First-principles data

| compound | space group | system | theory | remark | result |
|---|---|---|---|---|---|
| YScRhPt(110) slab | P4mm | 4.7 Å slab | DFT-LDA | - | calculated bandgap energy 0.00 eV |
| Ti₄CoAg | P4/mmm | - | GGA-PBEsol | - | total magnetic moment per atom 0.06 μ_B/atom |
| BeH₂O₂ | P2₁2₁2₁ | P(O) (site 2 of 2), 1/16 substitution | MS-B86bl | doubtful: the result may have an error that comes from the set-up or the analysis | highest spin moment of any atom 0.367 Bohr magnetons |
| RuAl₂ | I4/mmm | Pd(Al), 25% Pd doping | DFT-LDA | doubtful | total magnetic moment per cell 0.152 Bohr magnetons; highest spin moment of any atom 0.062 Bohr magnetons |
| ZrMoGe(010) slab | Pnma | 7.1 Å slab | TM | - | vacuum work function 3.92 eV |
| TiMo₄ | R3̄m | Ag(Ti), 1/7 substitution | r²SCAN | - | substitution energy 2.75 eV |
| PrCd₂ | - | (101̄0)-oriented slab, thickness ~9 Å, In replacing the outermost Cd atoms | GGA-PBEsol | - | vacuum work function 4.46 eV |
| Pb₂Bi₂S₃Po₂ | P3̄m1 | Sb(Po), 1/8 substitution | PET-MAD-S 1.6 (machine-learned potential) | doubtful: it includes the strain energy of another functional's geometry | substitution energy 0.61 eV |
| BaCaMnCoO₅ | I4/mmm | - | PET-OMat-S (machine-learned potential) | - | isotropic shear modulus μ (Hill approximation) 29.83 GPa; isotropic Young's modulus in the Voigt–Reuss–Hill (VRH) scheme 82.05 GPa; maximum phonon frequency at Γ (simulation cell) 490.8 cm-1; ΔE_mix vs. P4/mmm BaCaMn₂O₅ and P4/mmm BaCaCo₂O₅ -7.233 meV per atom; Poisson's ratio νH in the Hill approximation 0.375; longitudinal acoustic velocity (polycrystalline average) 5.327 km/s |
| BaAgSb | P6₃/mmc | Cd(Ag), 1/8 substitution | vdW-DF2 | doubtful: it includes the strain energy of another functional's geometry | substitution energy 0.68 eV |
| Y₂NiGe₆ | Pm | Zr(Y) (10-fold site), 1/8 substitution | r²SCAN+SOC | doubtful: it includes the strain energy of another functional's geometry | substitution energy 0.64 eV |
| Mg₅Pt₂(001) slab | C2/c | 11.2 Å slab | SevenNet-l3i5 (machine-learned potential) | - | E_surf 0.88 J/m² |
| TbScGe | I4/mmm | - | HSE | - | density of electronic states g(E) within roughly 0.2 eV on either side of the Fermi level 0.322 states/eV per atom; degree of spin polarisation around EF 56.47 %; highest spin moment of any atom 6.281 Bohr magnetons |
| 8H-silicon carbide | P6₃mc | Pd(Si) (site 1 of 4), 12.5% Pd doping | GGA-PBEsol | doubtful | total magnetic moment per cell 0.272 Bohr magnetons; highest spin moment of any atom 0.095 Bohr magnetons |
| YFeB | P4/nmm | neutral Va(Y), cell size N_atoms = 24 | HSE | - | density of electronic states g(E) within roughly 0.4 eV on either side of the Fermi level 0.434 states/eV per atom; degree of spin polarisation around EF -6.92 %; total magnetic moment per cell 11.43 Bohr magnetons; highest spin moment of any atom 1.973 Bohr magnetons |
| Ca₃SeC₃(112̄0) slab | P6̄m2 | 8.1 Å slab | GGA-PBEsol | - | valence band maximum below the vacuum level 3.22 eV |
| GeSi₅(001) slab | P2/c | slab thickness 4.1 Å, H-passivated | DFT-LDA | - | CBM depth below vacuum 3.22 eV |
| Ni₂Ru₂Co₄Si₃Ge | Pm | - | GGA-PBEsol | - | density of electronic states g(E) within roughly 0.4 eV on either side of the Fermi level 0.867 states/eV per atom; degree of spin polarisation around EF -6.07 %; highest spin moment of any atom 0.367 Bohr magnetons; ΔE_mix vs. Pm Ru₄Co₄Si₃Ge and Pm Ni₄Co₄Si₃Ge -0.479 meV per atom |
| hexagonal YGaO3 | P63cm | Mn substituting for Ga, 1 in 6 | r²SCAN | - | substitution energy -0.22 eV |
| CsTlTeSe2 | C2/m | - | r²SCAN | - | formation energy from the elements -0.63 eV per atom |
| Fr₂HCl(112̄0) slab | R3̄m | 14.2 Å slab | HSEsol | - | CBM depth below vacuum 0.83 eV |
| Sc₂CoGa | P4/mmm | neutral Va(Ga), cell size N_atoms = 32 | PBEsol+DMFT | - | largest paramagnetic-state d-shell local moment at long times 0.554 Bohr magnetons; largest instantaneous d-shell moment m_inst 1.518 Bohr magnetons |
| SrB₂MnO₆ | R3̄ | N(O), 1/24 substitution | GGA-PBEsol | - | total magnetic moment per cell 11 Bohr magnetons; highest spin moment of any atom 2.549 Bohr magnetons |
| beta1-K₂ThF₆ | - | O(F) (10-fold site), 5.56% O doping | GGA-PBEsol | - | total magnetic moment per cell 1 Bohr magnetons; highest spin moment of any atom 0.836 Bohr magnetons |
| germanium diselenide | I4̄2d | neutral Va(Se), germanium-rich, 30 atoms/cell | GGA-PBEsol | - | E_form 0.84 eV |
| InGa₄P₄Sb | Imm2 | - | HISS | - | calculated bandgap energy 1.05 eV |
| Mg4Rh2AuCu | R-3m | neutral Cu vacancy, 32-atom cell | WC | - | density of electronic states g(E) within roughly 0.4 eV on either side of the Fermi level 0.371 states/eV per atom |
| CsH6AsC2Se2 | C2/c | - | r²SCAN | - | calculated largest energy gap near the Fermi level 2.772 eV; calculated E_gap (HOMO-LUMO) 2.772 eV |
| gamma-trititanium pentoxide | C2/c | N(O) (site 1 of 3), 1/20 substitution | r²SCAN | - | density of electronic states g(E) within roughly 0.4 eV on either side of the Fermi level 0.587 states/eV per atom |
| calcium metavanadate | C2/m | Ge(O) (site 3 of 3), 1/18 substitution | PBEsol+SOC | - | total magnetic moment per cell 3.999 Bohr magnetons; maximum absolute local orbital moment 0.024 Bohr magnetons |
| Sr₂NbO₄ | I4/mmm | - | HSE | doubtful: it includes the strain energy of another functional's geometry | formation energy from the elements -2.82 eV per atom |
| In4SeS3 | - | sheet | vdW-DF-C09 | doubtful | valence band maximum below the vacuum level 6.36 eV |